Calculated properties

HSE06+SOC predicts that In0.1875Ga0.8125P/Al0.4375Ga0.5625As0.1875P0.8125 on Al0.125Ga0.875P(001) has a CBO (second layer − the first layer) of -0.209 eV, a VBO (first layer − the second layer) of 0.177 eV, a theoretical band gap of the first layer of 2.082 eV and a theoretical band gap of the second layer of 2.050 eV.